First-principles data

Within DFT (LDA), Cd5 O20 Pb1 Ti7 (P1, #1) is found to have a ΔEf of -2.59 eV atom⁻¹.

F1 S1 Sm1 (P4/nmm, #129) was studied in DFT-r2SCAN, where its ΔEf equals -3.38 eV atom⁻¹.

Within DFT (LDA), Ca2 Sb1 Te4 Tl1 (Cmmm, #65) is found to have a ΔEf of -0.94 eV atom⁻¹.

Within DFT-r2SCAN, Mn2Rh4SnGe (R-3m) is found to have a ΔEf of -0.58 eV atom⁻¹.

Within r²SCAN+rVV10, PbSnW2O8 (P1) is found to have a ΔEf of -2.05 eV atom⁻¹.

Within DFT-r2SCAN, Al3 Pt17 Tm4 (P4/mmm, #123) is found to have a ΔEf of -1.10 eV atom⁻¹.

Within DFT-PBEsol, Cu15 Li15 Mg6 Sb4 (P-3m1, #164) is found to have a ΔEf of -0.31 eV atom⁻¹.

Within DFT-r2SCAN, Mg1 Pd1 Sn1 (P6_3mc, #186) is found to have a ΔEf of -0.46 eV atom⁻¹.

Within DFT-r2SCAN, Cr2TcAlSi5 (I4mm) is found to have a ΔEf of -0.38 eV atom⁻¹.

Within DFT-r2SCAN, Al2 Ba2 O8 W1 (P4bm, #100) is found to have a ΔEf of -3.02 eV atom⁻¹.

O19 Si10 (P1, #1) was studied in DFT-r2SCAN, where its ΔEf equals -2.93 eV atom⁻¹.

Within r²SCAN+rVV10, CaB2N2H10 (C2) is found to have a ΔEf of -0.50 eV atom⁻¹.